Computed values

## trigonal SnZnSeTe (P3m1), point defect Al(Sn) (3-fold site), substitution level 1/8
PET-OMat-S (machine-learned potential) results
remark: doubtful: it includes the strain energy of another functional's geometry
substitution energy E_sub: 0.00 eV

## trigonal TaW₃S₆Te₂ (P3m1), point defect I(Te) (9-fold site), substitution level 1/6
DFT (PBEsol) results
remark: doubtful: it includes the strain energy of another functional's geometry
substitution energy E_sub: -0.14 eV

## trigonal gallium arsenide (GaAs) (P3m1), point defect Fe(Ga), substitution level 1/18
DFT (PBEsol) results
remark: doubtful
substitution energy E_sub: 1.84 eV

## rhombohedral La₂Mg₁₇ (R-3m), point defect Ba(La), substitution level 1/4
DFT (PBEsol) results
substitution energy E_sub: 0.02 eV

## tetragonal Pt₆ZnSn (P4/mmm), point defect Al(Zn), substitution level 1/4
DFT (PBE) results
substitution energy E_sub: -1.45 eV

## trigonal Zr₂NbN₃ (P-3m1), point defect C(N) (next to 6 Zr), substitution level 1/12
DFT (PBE) results
remark: doubtful: it includes the strain energy of another functional's geometry
substitution energy E_sub: 1.73 eV

## tetragonal trinickel tetrasulfide (Ni₃S₄) (I4₁/amd), point defect Mg(Ni) (6-fold site), substitution level 1/12
DFT (r2SCAN) results
remark: doubtful: it includes the strain energy of another functional's geometry
substitution energy E_sub: -0.82 eV

## CaCl2-type calcium bromide (Pnnm), point defect I(Br), substitution level 1/16
DFT-LDA results
remark: doubtful: it includes the strain energy of another functional's geometry
substitution energy E_sub: 0.67 eV

## Janus SnSSe (P3m1), point defect Br(S), substitution level 1/9
DFT-LDA results
remark: doubtful: it includes the strain energy of another functional's geometry
substitution energy E_sub: -0.39 eV

## monoclinic Be₃Te₂S (Cc), point defect B(Be) (site 3 of 3), substitution level 1/18
DFT (PBEsol) results
substitution energy E_sub: 3.08 eV

## CuAu-I-type Ga₂AsSb, point defect Se(Sb), substitution level 1/8
DFT (r2SCAN) results
remark: doubtful
substitution energy E_sub: -0.07 eV

## trigonal TiTaNbC₃ (P3m1), substitutional vanadium on the Ta site, substitution level 1/4
MACE-MPA-0 (machine-learned potential) results
substitution energy E_sub: 0.40 eV

## orthorhombic YSc₂AlN₄ (Pmmm), point defect S(N) (next to 2 Al and 4 Sc), substitution level 1/16
SevenNet-0 (machine-learned potential) results
substitution energy E_sub: 0.82 eV

## orthorhombic ThReB₄ (Cmmm), point defect W(Re), substitution level 1/4
SevenNet-0 (machine-learned potential) results
substitution energy E_sub: -0.27 eV

## trigonal Hf₅NbCN₅ (P3m1), point defect Ti(Hf) (site 4 of 5), substitution level 1/15
r2SCAN+D3(BJ)-ATM results
remark: doubtful: it includes the strain energy of another functional's geometry
substitution energy E_sub: 0.21 eV

## InGaO3 (R32), Sn substituting for In, 1 in 8
DFT (PBEsol) results
substitution energy E_sub: 0.62 eV

## rhombohedral Co₄GeSi₃ (R3), point defect As(Ge), substitution level 1/4
DFT (PBEsol) results
substitution energy E_sub: 0.43 eV

## H4FeMnO4 (P2/m), Cu substituting for Mn, 1 in 4
rVV10 results
remark: not the ground state
substitution energy E_sub: 1.47 eV

## tetragonal TaW₃Si₈ (P4/mmm), point defect Mo(W) (site 2 of 2), substitution level 1/6
DFT (PBEsol) results
substitution energy E_sub: -0.39 eV

## trigonal WMoS₃Se (P3m1), point defect I(Se), substitution level 1/4
PBE+D3(BJ) results
substitution energy E_sub: 1.77 eV

## hexagonal TiMoTe₄ (P-6m2), point defect In(Mo), substitution level 1/4
DFT-LDA results
remark: doubtful: it includes the strain energy of another functional's geometry
substitution energy E_sub: 2.41 eV

## cubic SrTiO3 (Pm-3m), La substituting for Sr, 1 in 8
DFT (PBE) results
substitution energy E_sub: -1.05 eV

## SnGeS4 (P3m1), Ga substituting for Sn, 1 in 4
PBE+D3(BJ) results
substitution energy E_sub: 0.58 eV

## YSc2N3 (C2/m), O substituting for N (site 3 of 4), 1 in 12
r2SCAN+rVV10 results
remark: doubtful: it includes the strain energy of another functional's geometry
substitution energy E_sub: -3.12 eV

## trigonal MgZn₇O₈ (P3m1), point defect P(O) (site 7 of 8), substitution level 1/24
SevenNet-l3i5 (machine-learned potential) results
substitution energy E_sub: 4.03 eV

## tetragonal BaPtSi₃ (I4mm), point defect Co(Pt), substitution level 1/5
DFT (r2SCAN) results
remark: doubtful: it includes the strain energy of another functional's geometry
substitution energy E_sub: 1.91 eV

## 3C-silicon carbide, point defect P(Si), substitution level 1/16
WC results
remark: doubtful: it includes the strain energy of another functional's geometry
substitution energy E_sub: 1.31 eV

## tetragonal WGeSi (I4mm), point defect Bi(Ge), substitution level 1/9
DFT (PBE) results
remark: doubtful: it includes the strain energy of another functional's geometry
substitution energy E_sub: 3.07 eV

## tetragonal CZTSe (Cu₂ZnSnSe₄) (I-42m), point defect Ge(Sn), substitution level 1/4
vdW-DF-cx results
remark: doubtful: it includes the strain energy of another functional's geometry
substitution energy E_sub: 0.26 eV

## rhombohedral Bi₂RuFeO₆ (R3), point defect Pt(Ru), substitution level 1/4
DFT (PBE) results
remark: not the ground state; doubtful
substitution energy E_sub: 1.18 eV

## rhombohedral GaAlAsSb (R3m), point defect Te(As), substitution level 1/7
DFT (PBEsol) results
substitution energy E_sub: 0.79 eV

## trigonal ThIrGa (P31m), point defect Cu(Ir) (next to 3 Ga and 6 Th), substitution level 1/9
DFT (r2SCAN) results
substitution energy E_sub: 1.59 eV